First-principles data

With HSE06 on r2SCAN geometries, we obtain for an In atom (bonded to 6 O at 2.07 to 2.48 Å) in amorphous In-Ga-Zn-O (In:Ga:Zn = 1:4:1) (quenched, defect-free, sample ID 4) (remark: such values missed their lab check, which had only other elements; a learned potential made the glass) a quadrupole coupling C_Q of ¹¹⁵In of 192 MHz.
With r2SCAN+rVV10, we obtain for the reaction O-H* + Al(acac)3 → O-Al(acac)2* + Hacac (first ligand exchange) on hydroxylated α-Al2O3(0001) slab carrying 15.3 bridging OH groups per square nanometre (1.37 nm² supercell) a highest occupied level of the slab (before the step, relative to vacuum) of -5.57 eV and a lowest unoccupied level of the slab (before the step, relative to vacuum) of -0.60 eV.
With r2SCAN on r2SCAN+rVV10 geometries, we obtain for the reaction Ge-O + HBr → Ge-Br + H-O of one molecule with one Ge-O bond in amorphous GeO2 (at one 1.76 Å bond picked as typical, with the attacked Ge bonded to 4 O, and the leaving O to 2 Ge at an angle of 116° to the bond) (remark: the same calculation in r2SCAN+rVV10 missed its lab check on reaction energies; a learned potential made the glass; the attacked bond doesn't fully break) a reaction energy (from the free gas and the empty glass, negative if favourable) of 0.77 eV.
With r²SCAN, we obtain for the 12 Ga atoms in amorphous Ga-Zn mixed oxide with a molar Ga-to-Zn ratio of 1:5 (quenched, defect-free, sample ID 6) (remark: such values missed their lab check; a learned potential made the glass) a mean size of the quadrupole coupling C_Q of ⁷¹Ga (over all) of 13.6 MHz, a mean size of the quadrupole coupling C_Q of ⁷¹Ga (over the 8 bonded to 4 O) of 13.4 MHz and a mean size of the quadrupole coupling C_Q of ⁷¹Ga (over the 4 bonded to 5 O) of 14.0 MHz.
With r²SCAN, we obtain for InAlP2 (P-4m2) with a substitutional C concentration of 6.8×10²⁰/cm³ (6.25% of In lattice sites) (ordered alloy, periodic array of neutral dopants, at the undoped r2SCAN lattice, a competing form, site symmetry -42m) (remark: not checked against measurements) an energy relative to the preferred form with site symmetry m of 0.21 eV, a mean nearest-neighbor distance of C of 2.056 Å, a displacement of C from the lattice site of 0.00 Å and a magnetic moment per dopant of 0.90 μB.
Calculations on the N–Y complex (N_{O}–Y_{Zr}) in baddeleyite (O2Zr) (ground-state structure at each charge state q) with DD-r2SCAN (remark: not checked against measurements) yield a lowest principal value of the elastic dipole (positive if it expands the crystal) (charge +4, Fermi level at the valence band top) of 11.7 eV, a middle principal value of the elastic dipole (positive if it expands the crystal) (charge +4, Fermi level at the valence band top) of 25.2 eV and a highest principal value of the elastic dipole (positive if it expands the crystal) (charge +4, Fermi level at the valence band top) of 27.0 eV.
Calculations on transition state 3 of the Si(GeH3)(OH)2-GeH3 + HF2⁻ reaction in water (Si–Ge scission pathway, cluster model of SiGe) (1 further explicit water, etchant at 1 mol/L, associative path; at this point: 2 H transfers) with ωB97M-V/SMD//B3LYP-D4 yield an intrinsic atomic orbital charge on the central Si of 1.60 e and an intrinsic atomic orbital charge on the leaving Ge of -0.19 e.
With HISS + one-dimensional multiphonon theory with HSE06 coupling, we obtain for the Al–vacancy complex (Al_{Si}–v_{C}) in 4H-CSi (h site of C, k site of Si, net magnetization 0 μB in the +1 charge state and 1 μB in the 0 charge state, +1 charge state in a metastable structure) (remark: from an extrapolated curve; other routes probably dominate; such values missed their lab check badly, and real capture can be far faster) a direct multiphonon capture cross-section at 300 K (electron capture at charge +1) of 5.7e-17 cm².
With PBEsol on rescaled r2SCAN geometries, we obtain for a free-standing 0.76 nm diameter [110] nanowire of cubic Al2Pt in Fm-3m (11-atom Al7Pt4 repeat unit) (remark: this method missed its lab check on elements' work functions; run without spin, though it may be magnetic) a work function of 4.28 eV.
With r²SCAN, we obtain for Si on Al's site in Ni2Al3 in P-3m1 (the lowest of the inequivalent sites, rich limits set by the pure elements or spontaneous vacancies, ignoring other compounds) (remark: not checked against measurements) a solution energy (Ni-rich, Si from bulk Si) of -0.98 eV and a solution energy (Al-rich, Si from bulk Si) of 0.08 eV.
With r2SCAN+rVV10, we obtain for Na on Zn's site in MgZnSe2 in P-4m2 (an ordered alloy) a unpaired electrons (charge 0) of 1 and a unpaired electrons (charge -1) of 0.0.
With r2SCAN+rVV10, we obtain for Mg_6 cluster on the hydroxylated (-111) surface of monoclinic HfO2 with 2.3 nm⁻² terminal OH and 2.3 nm⁻² bridging OH (adsorbed without reacting with the surface) (remark: this method missed its lab check; the program warned about an electronic state; the flat form isn't level) an energy of the heaped or upright form less the flat-lying form of -0.25 eV.
With HSE, we obtain for a Si atom (bonded to 1 H at 1.51 Å and 3 N at 1.68 to 1.78 Å; 2.3 Å from the defect's centre; 2.1 Å into the amorphous Si3N4 from the interface at the metal face (0001) of Al0.25Ga0.75N) at interstitial H (charge +1; 1.8 Å into the amorphous Si3N4 from the interface at the metal face (0001) of Al0.25Ga0.75N) in a stack of Si3N4 on polar-face Al0.25Ga0.75N (remark: one small model of the interface; includes a wider rearrangement of the stack; a bond of the stack has broken) an intrinsic-atomic-orbital (IAO) charge of Si (ground state) of 1.23 e.
Calculations on Ta-site Mo in hexagonal NTa in P-62m (energetically preferred site among the inequivalent ones) with r²SCAN (remark: not checked against measurements; may not be converged with the cell's size) yield a solution energy (against bulk Mo and bulk Ta) of 1.79 eV.
Calculations on the surface step CHC(O)CC(O)O* + O* → CC(O)CC(O)O* + OH* on the (100) face of iridium with harmonic transition-state theory on rev-vdW-DF2 (remark: this method missed its lab check on barriers; a lower minimum lies just before the saddle) yield a log10 of the forward rate constant in s⁻¹ (200 °C, per site at unit coverages) of 6.8, a log10 of the forward rate constant in s⁻¹ (300 °C, per site at unit coverages) of 7.9 and a log10 of the forward rate constant in s⁻¹ (400 °C, per site at unit coverages) of 8.7.
With RPBE//rev-vdW-DF2, we obtain for the reaction Si3H8* → SiH3SiHSiH3* + H* on Ni/Si-terminated NiSi(111) precovered with 1.9 dmap per nm² (1.54 nm² cell, dmap: 1-dimethylamino-2-propoxide) (remark: an adsorbed state may be short-lived; it may split as it lands; the layer has a lower arrangement that the search missed; the reactant is unbound in this method, so this means little) an activation barrier from the adsorbed reactant of 0.68 eV.
With rev-vdW-DF2 with spin-orbit coupling, we obtain for the ZrS2 monolayer supported on a polar α-In2Se3-like In2Te3 monolayer (30°-twisted 2×2-on-√3×√3 heterostructure, misfit strain in the polar layer, its octahedral side in contact, its dipole directed away from ZrS2) (remark: not checked against measurements; rough, as the gap is nearly or fully closed) a valence band offset (ZrS2's edge minus the polar layer's) of -1.017 eV, a valence band edge of ZrS2 relative to the vacuum below the polar layer of -5.437 eV, a conduction band offset (ZrS2's edge minus the polar layer's) of -0.282 eV and a conduction band edge of ZrS2 relative to the vacuum below the polar layer of -4.378 eV.
Calculations on a free-standing 0.64 nm diameter [110] nanowire of ScAl in Pm-3m (8 atoms per repeat, as Al4Sc4) with RPBE on rescaled r2SCAN geometries yield a largest atomic magnetic moment of 0.18 μB, a lowest atomic magnetic moment (negative if opposed to the largest) of 0.00 μB and a net sum of the atomic magnetic moments (per 8-atom cell) of 0.60 μB.
With r2SCAN+rVV10, we obtain for Pca2₁ HfO2 with 3.12% Be on cation sites, compensated by vacancies on 1.56% of O sites ((111) film, biaxial strain ε = +2%, one Hf31BeO63 quasirandom cell, lowest-lying unconstrained +P to −P path found, 32 f.u.) (remark: not checked against measurements) a switching barrier of 37.9 meV per formula unit.
Calculations on the Ni impurity in the coherent twin boundary (Σ3 [1-10](111) symmetric tilt) of FCC Al (substitutional at Al site, 7.24 solute atoms/nm²) with r2SCAN + Landauer transport (remark: this method missed its lab check on pure metals' clean boundaries; the solute hardly binds there; the solute's site lies off the boundary plane; may not be converged) yield a specific resistance added to the clean boundary's of 0.324 fΩ m², a specific resistance of 0.460 fΩ m², a mean electron reflection probability of 39.1 % and a Landauer conductance per area of 0.8505 ×10¹⁵ S/m².
With GGA-PBEsol, we obtain for GaSb in F-43m (in shear on (111) along [1-10], other stresses relaxed) a true shear stress (at 1.4% shear strain) of 0.35 GPa, a true shear stress (at 3.5% shear strain) of 0.90 GPa, a true shear stress (at 7% shear strain) of 1.74 GPa, a true shear stress (at 10.5% shear strain) of 2.49 GPa, a true shear stress (at 14% shear strain) of 3.11 GPa and a true shear stress (at 17.5% shear strain) of 3.51 GPa.
With r²SCAN, we obtain for Pd_Ni substitutional defect in amorphous Ni50Ta50 (arithmetic mean over sites) (remark: a learned potential made the glass) a Bader charge of Pd of -1.08 e, a Bader volume of Pd of 17.1 Å³, a magnetic moment of Pd of 0 μB and a distance from Pd to its nearest atom of 2.46 Å.
Calculations on the reaction SiBr3I* → SiBr3* + I* on Si/Ti-terminated C54-TiSi2(131) (axes a < b < c) with harmonic transition-state theory on rev-vdW-DF2 (remark: this method missed its lab check on barriers; it probably has a faster way to split; no saddle, as the path falls straight to the products) yield a log10 of the backward rate constant in s⁻¹ (300 °C, per site at unit coverages) of 0.7 and a log10 of the reaction probability per collision from the gas (300 °C) of 0.0.
With HSE06-D3(BJ)//r2SCAN+rVV10, we obtain for the reaction Ta-O-H* + SiH3(NiPr2) → Ta-O-SiH3* + HNiPr2 (next cycle's ligand exchange; following O-H* + TaCl5 → O-TaCl4* + HCl and then O-TaCl4* + H2O → O-TaCl3(OH)* + HCl and then O-TaCl3(OH)* + H2O → O-TaCl2(OH)2* + HCl and then O-TaCl2(OH)2* + H2O → O-TaCl(OH)3* + HCl and then O-TaCl(OH)3* + H2O → O-Ta(OH)4* + HCl; the grafted Ta is bonded to one O and one OH of the surface) on α-cristobalite SiO2(101) surface with 4.9 single silanol groups/nm² (1.63 nm² supercell) (remark: r2SCAN+rVV10 missed its lab check on barriers; a barrierless path may exist; a higher saddle may lie on the way; the saddle covers only a later part of the step) an activation barrier (from the start of the path) of 0.05 eV, a transition-state energy (relative to the separated reactants) of -1.03 eV and an overall barrier (largest rise from any state to a later one, desorption included) of 0.56 eV.
With DD-PBE0 + transition-state theory with r2SCAN prefactors, we obtain for Cl on O's site in amorphous In-Ga-Zn oxide (In:Ga:Zn = 1:3:6) (mean over sites) (remark: a learned potential made the glass; not checked against measurements; a lower hop is often missed; one hop doesn't show how mobile it is) a log10 of the lowest-barrier hop's rate per second (charge +1, Cl moves to another place, at 100 °C) of -3.8, a log10 of the lowest-barrier hop's rate per second (charge +1, Cl moves to another place, at 250 °C) of 1.1 and a log10 of the lowest-barrier hop's rate per second (charge +1, Cl moves to another place, at 400 °C) of 3.8.
With RPBE//rev-vdW-DF2, we obtain for SiH3SiHSiH3 adsorbate on RhSi(011) in the MnP structure type (axis setting b < a < c), Si-terminated and precovered with 8.8 Cl atoms per nm² (surface cell area 1.58 nm²) (remark: the same calculation in rev-vdW-DF2 missed its lab check on clean surfaces; an adsorbed state may be short-lived) a formation energy (against SiH4(g) and H2(g)) of 0.52 eV.
Calculations on a vacancy of Mg in MgO in Fm-3m (net spin 3 μB at charge +1 and 2 μB at charge 0) with HISS (remark: the carrier changes its orbital on the way; such barriers missed their lab check, and real ones can be far lower) yield a Marcus capture barrier (hole capture at charge 0) of 0.05 eV.
With HSE06 on r2SCAN geometries, we obtain for an In atom (bonded to 5 O at 2.07 to 2.28 Å) (the lower in coupling of 2 such) in amorphous In-Zn mixed oxide with a molar In-to-Zn ratio of 5:1 (quenched, defect-free, sample ID 6) (remark: such values missed their lab check, which had only other elements; a learned potential made the glass) a quadrupole coupling C_Q of ¹¹⁵In of -244 MHz.
With PBEsol on rescaled r2SCAN geometries, we obtain for one additional B atom incorporated in an amorphous Ta36Si14N50 matrix (in one cell, at the most stable site, with nearby atoms N 1.44, N 1.52, N 1.53, Si 2.19, Ta 2.58, Ta 2.71, Ta 2.95 Å away, without zero-point energy) (remark: not checked against measurements; a learned potential made the glass) a solution energy at the most stable site (per atom, from α-rhombohedral B) of -0.90 eV.
Calculations on the reaction Zr(OiPr)3* + iPrOH(g) → Zr(OiPr)4* + H* (on O) at a top Zr atom (originally bonded to 6 O) on clean (-111)-oriented slab of monoclinic ZrO2 (1.33 nm² surface cell) with HSE06-D3(BJ)//r2SCAN+rVV10 (remark: not checked against measurements; a state may be metastable; crowded by its periodic images; the last uptake includes an O atom's return to its site) yield a reaction energy of the ligand's uptake of -0.90 eV.
With rev-vdW-DF2, we obtain for NbCl5 adsorbed on Si-terminated NbSi2(10-12) precovered with 9.8 H per nm² (1.53 nm² cell) (remark: the surface itself rearranges; the layer rearranges into a higher form than its reference, and a lower one may exist) a net Bader charge on the adsorbate of -1.32 e, a work function change on adsorption of 0.77 eV and a highest harmonic wavenumber of the adsorbate of 347 cm-1.
Calculations on an ordered monolayer of the amine C12H27N (R-NH2 → RNH2*, R = dodecyl) on bare Ti(0001) (3.85 molecules per nm², 2 per cell) with rev-vdW-DF2 (remark: not checked against measurements; r2SCAN+rVV10's magnetism here may be an artefact) yield a work function of the uncoated surface of 4.59 eV.